compound; symmetry; case; functional; remark; result
bilayer of WSSe (S-W-Se from the bottom) on WSe2 midway between AbA BcB and AbA CaC stacking; -; site order bottom to top, uppercase = anion, coherently strained layers; HSE06-D3(BJ) on r2SCAN+rVV10 geometries; not checked against measurements; potential step ΔV (upper minus lower vacuum) 697.6 mV
SiF4 on O-terminated TiN(111), with 1 ML O in the next-layer N sites and 1/3 of the O atoms capped by H; -; adsorbed as the whole molecule, 1.08 per square nanometre; r2SCAN+rVV10; an idealized termination; "surface preparation energy (distortion to the adsorption geometry) 0.02 eV; adsorbate distortion energy 0.06 eV; interaction energy between the deformed adsorbate and the deformed surface -0.65 eV; change in nonlocal dispersion energy on adsorption -0.23 eV; ΔZPE of adsorption 0.02 eV; highest harmonic vibrational frequency of the adsorbate 1015 cm^-1"
a-InGaO (In:Ga = 1:1); -; "In atom (bonded to 6 O; 2.82 Å from the defect) at interstitial H (charge -1; as a hydroxyl; nearest metals In at 2.6 Å, In at 2.7 Å, Ga at 2.8 Å, In at 2.8 Å and In at 3.0 Å)"; DFT (r2SCAN); "not checked against measurements; a learned potential made the glass; the structure isn't a minimum in HSE06; metals trap two of the electrons, and in HSE06 such forms are almost never as stable as charge +1; includes a lasting rearrangement of the glass; without the cell's charged background, about 0.2 eV higher per unit of positive charge; with the core hole its sign may differ"; "In 1s binding energy shift without final-state effects, relative to the In average in the defect-free film 0.20 eV; In 1s binding energy shift without final-state effects, relative to the same atom in the absence of the defect 0.43 eV"
bare Ru(0001); -; "surface Ru atom (bonded to H and 9 Ru, and to Si of the adsorbate; 0.1 Å above the adsorbate-free surface's top heavy atom; one of 3 alike) beside the adsorbed product of the step SiH3* → SiH2* + H* (earlier: SiH4 dissociates at its bond to H), coverage 0.99 per nm²"; r2SCAN on r2SCAN+rVV10 geometries; the product may have lower forms; "ground-state partial charge on Ru from Bader analysis -0.19 e; Bader charge on Ru in the core-hole state, including the charge of the hole -0.47 e"
polar o-phase of ZrO2 (Pca2₁); -; (111) film, +2% biaxial strain, homogeneous switching via the tetragonal phase; DFT (PBEsol); not checked against measurements; "polarisation switching barrier 29.3 meV per formula unit; spontaneous polarisation along c, taken as half the switched charge 48.6 μC/cm2"
zinc-blende ZnSe; F-43m; B on Se's site; DD-RSH-CAM; -; "no-phonon line energy for electron trapping by the defect in charge state 0 1.69 eV; reorganization energy for electron capture by the q = 0 defect 1.31 eV; ⟨ħω⟩ (e⁻ capture, initial q = 0) 16 meV; Huang–Rhys factor (lower bound) for electron capture in the 0 charge state 79.8; classical barrier for nonradiative electron capture in the 0 charge state 0.03 eV"
wurtzite-structure GaN containing 8.33 at.% calcium and 8.33 at.% hafnium relative to total cations; -; (0001) film, 0% biaxial strain, one Ga40Ca4Hf4N48 SQS; r2SCAN+rVV10; -; "effective CN of N 3.8; d_mean(N), bond length 1.968 Å"
(111) surface of silicon with every outermost atom terminated by a single hydrogen atom; -; "etch step (*Si)Si(OH)3 + H2O(g) + NH3(g) → *SiH + NH3(g) + Si(OH)4(g) (H2O breaking the last Si-Si back bond, with NH3 as the proton's relay; once the site has reacted with 2 H2O), in-plane cell area of 1.15 nm²"; transition-state theory on HSE06-D3(BJ)//r2SCAN+rVV10; "r2SCAN+rVV10 missed its lab check on barriers; a higher saddle may lie on the way"; "log10 of the forward rate constant (s⁻¹) at 25 °C, starting from the adsorbed reactant -5.2; log10 of the forward rate constant (s⁻¹) at 250 °C, starting from the adsorbed reactant 1.6; log10 of the forward rate constant (s⁻¹) at 600 °C, starting from the adsorbed reactant 5.1"
pristine (111) facet of Cu; -; ordered monolayer of the alkyne C10H18 (R-C≡CH → RCC* + ½ H2, R = octyl), areal density 5.21 nm⁻², 2-molecule supercell; optB88-vdW on rev-vdW-DF2 geometries; "not checked against measurements; noisy by about 0.05 eV"; work function of the unfunctionalized surface 5.08 eV
S_Pt point defect in suspended monolayer 1T-PtS2; -; -; hybrid DFT (HSE06); "a hybrid suits the metal reservoir poorly; not checked against measurements"; "formation energy when neutral (from α-S and fcc Pt) 3.46 eV; zero-charge formation energy in Pt-rich growth conditions 4.18 eV; zero-charge formation energy in S-rich growth conditions 2.02 eV"
pristine GaAs(110); -; "C atom (in C2H6Ga; bonded to 3 H and Ga; one of 2 alike) of reacted GaMe3 (split into C2H6Ga (on As) and CH3 (on Ga)), surface coverage 0.74 nm⁻²"; PBEsol ΔSCF on r2SCAN+rVV10 geometries; "its lab check passed, but had no case like this; other products may be lower"; C 1s BE (vs. E_vac of the adsorbate-free surface, one-point calibration to experiment) 288.79 eV
AlN with 41.7% cation-site Y doping in the layered-hexagonal (h-BN-type) phase, layers held planar; -; fully relaxed, single Al28Y20N48 SQS; DFT (PBEsol); not checked against measurements; "lattice constant a 3.594 Å; lattice parameter c 4.578 Å"